At the r2SCAN level, VO2 (Fmm2) shows a DOS within ~0.2 eV of EF of 0.411 states/eV per atom, an average vF of 1.544 10⁵ m/s, a spin polarisation of the electronic states near the Fermi level of -74.31 % and a largest on-site spin moment of 0.656 μ_B.
At the TASK level, the Cs-Zn-Bi compound CsZn4Bi3 (P4/mmm) (remark: doubtful) shows a DOS within ~0.2 eV of EF of 0.095 states/eV per atom.
According to LDA, CoRuBr6 (C2/m) has a DOS within ~0.2 eV of EF of 1.132 states/eV per atom, a spin polarisation of the electronic states near the Fermi level of -63.69 % and a largest on-site spin moment of 1.241 μ_B.
According to optB88-vdW, ordered Zr0.5Ti1.5CoGe (Pm) has a DOS within ~0.2 eV of EF of 0.874 states/eV per atom.
According to WC, the Sc-Cu-Ga compound ScCuGa2 (Cmcm) has a DOS within ~0.2 eV of EF of 0.436 states/eV per atom.
According to WC, the Ag-Pt-In compound AgPtIn3 (P2/m) has a DOS within ~0.2 eV of EF of 0.266 states/eV per atom.
According to optB88-vdW, the Au-Pd-Sn compound Au2PdSn4 (R-3m) has a DOS within ~0.2 eV of EF of 0.431 states/eV per atom.
According to PBEsol, Ag2AuSb4 (C2/m) (+1% biaxial strain in the (001) plane, other dimensions held) has a DOS within ~0.2 eV of EF of 0.477 states/eV per atom, a strain energy per atom of 2.452 meV/atom and an average in-plane normal stress (+ tensile, − compressive) of 1.634 GPa.
According to HSE03, the Pt-Al compound Pt2Al3 (P-3m1) (sheared by +2.25% between the [0001] and [1-100] axes) has a DOS within ~0.2 eV of EF of 0.157 states/eV per atom.
At the PBEsol level, CmO2 (Fm-3m) (ε_biax = -1.5% in the (111) plane, all other strains zero) (remark: doubtful) shows a DOS within ~0.2 eV of EF of 0.679 states/eV per atom, an average vF of 1.911 10⁵ m/s and a spin polarisation of the electronic states near the Fermi level of 100 %.
According to r2SCAN, the V-W compound VW8 (I4/mmm) has a DOS within ~0.2 eV of EF of 0.369 states/eV per atom.
According to r2SCAN+rVV10, NiSe2 (C2/m) (+2.4% biaxial strain in the (001) plane) has a DOS within ~0.2 eV of EF of 0.537 states/eV per atom.